ordered Ba0.25Sr0.5Ca0.25 [F-43m] by r2SCAN → magnetic moment per atom 0.00 μB/atom
Cs3BN2 [P21/c] by r²SCAN+rVV10 → magnetic moment per atom 0.00 μB/atom
Na6H2TeS [I-42m] by r²SCAN+rVV10 → magnetic moment per atom 0.00 μB/atom
CoScB2O6 [P21/c] by r²SCAN+rVV10 → magnetic moment per atom 0.00 μB/atom
NaCl-type holmium bismuthide by r²SCAN+rVV10 (remark: 4f moments left out) → magnetic moment per atom 0.00 μB/atom
Sn2AgLiTe3 [R3m] by r²SCAN+rVV10 → magnetic moment per atom 0.00 μB/atom
LaBaSb [I4/mmm] by r²SCAN+rVV10 (remark: the magnetic order is undecided) → magnetic moment per atom 0.26 μB/atom
Zn4Y3CsTe2 [P-6m2] by r2SCAN → magnetic moment per atom 0.00 μB/atom